DFT results

Formula; Symmetry; Theory; Result; experimental value
Cd₃SSe₂; Cm; GGA-PBEsol; volume 27.1 Å³ per atom; -
ZrIn3; Pm-3m; GGA-PBEsol; bulk modulus 84 GPa; -
ordered PbTi₀.₅Zr₀.₅O₃; P4/mmm; SevenNet-l3i5+D3(BJ) (machine-learned potential); volume 13.5 Å³ per atom; -
HfO₂; P-3m1; HSE06@PBE; calculated band gap 6.29 eV; HfO2 (phase not stated): band gap 5.68 eV